Within DD-r2SCAN, the C$_{O}$ defect in baddeleyite-type hafnia (O site, CN = 4 (Hf), d$_{avg}$ = 2.20 Å, M = 1 μB (q = +1), 0 μB (q = 0), metastable at q = +1) (remark: one charge is never the lowest (negative U); the host also self-traps holes; such values missed their lab check) is found to have a 0 K emission peak width (FWHM) for capture of a VBM hole by the 0 charge state of 0.54 eV.